Calculated properties

LAK on r2SCAN geometries predicts that an O atom (bonded to 1 In, 1 Ga and 2 Zn at 1.82 to 2.20 Å) in InGaZnO₄ in the amorphous state (undefected host, quenched structure no. 7) (remark: such values missed their lab check; a learned potential made the glass) has a ¹⁷O quadrupole coupling C_Q (eQV_zz/h) of 3.02 MHz.